Calculated properties

HgCd7S6Te2 [P3m1], +2% biaxial strain in the (0001) plane by MACE-MPA-0+D3(BJ) (machine-learned potential) -> V/N 28.3 Å^3/atom
VSnO4 [Pnc2] by r2SCAN -> net spin moment 0.17 μB per atom
Sc2Au2Sn [P4/mbm], on the lattice of Sc2Ni2Sn by PBE -> avg. NN distance r_NN 2.665 Å, average of the 9 shortest interatomic distances from the Au site 2.718 Å
CaTiO3 [P4mm] by PBE+U -> average electronic part of the relative permittivity 5.091, zero-frequency electronic refractive index (directional average) 2.256, linear birefringence (e-ray index minus o-ray index) -0.067 [observed: CaTiO3 (Pnma): electronic permittivity = 6 (300 K); CaTiO3 (perovskite, Pnma): refractive index = 2.38 (at 589 nm, single value); CaTiO3 (perovskite, orthorhombic, Pnma): size of the birefringence = 0.002 (single crystal, at 589 nm)]
hexagonal Co-In-Bi compound Co₄InBi [P-6m2] by r2SCAN -> ρ 10.42 g/cc, avg. NN distance r_NN 2.465 Å, unit-cell parameter a 4.393 Å, cell length c 5.335 Å, mean distance between the Co site and its first-shell neighbors 2.797 Å
monoclinic yttrium aluminum oxide (Y₃AlO₆) [Cm], under an applied pressure of 4 GPa by PBE -> V/N 13.8 Å^3/atom
triclinic CuC₂N₂S₂ [P-1], +2% (010) biaxial strain by vdW-DF-cx -> electronic density of states near the Fermi level (within about 0.2 eV) 0.290 states/eV per atom, ΔE vs. the undeformed cell 0.831 meV per atom, ⟨σ_∥⟩ (tension positive) 0.447 GPa
orthorhombic thallium bismuth molybdenum oxide (TlBiMo₂O₆) [Pmm2], -1.5% (100) biaxial strain by r²SCAN+rVV10 -> unit-cell parameter a 4.196 Å, unit-cell parameter b 7.930 Å, cell length c 3.850 Å, ρ 9.090 g/cc, avg. NN distance r_NN 2.088 Å, shortest O nearest-neighbour distance 1.900 Å
monoclinic silver tin phosphide (Ag₃SnP₇) [P2₁/m], +3% (001) biaxial strain by HSE06@PBE -> theoretical smallest valence-to-conduction band gap at the same k-point 1.314 eV
Zr5CuPb3 [P63/mcm] by EAM (force field) (remark: doubtful: it relaxed to a cell whose proportions differ from the given one's by over 8%) -> V/N 26.2 Å^3/atom
orthorhombic MgCd₂SSe₂ [Imm2], -1.2% (001) biaxial strain by LDA (remark: doubtful) -> frequency of the lowest Γ-point optical mode (negative values denote imaginary frequencies) 41.86 cm⁻¹
rhombohedral lithium titanium tungsten oxide (Li₂TiWO₆) [R3], +2.4% [0001] uniaxial strain by HSE06 -> theoretical bandgap energy 4.26 eV